{"compound": "AlRh", "space_group": "I41/amd, no. 141", "system": "constrained to the AlCu lattice", "method": "r2SCAN", "mean distance to the nearest neighbour [Å]": 2.607, "mean distance from the Rh site to its 12 nearest neighbours [Å]": 2.653}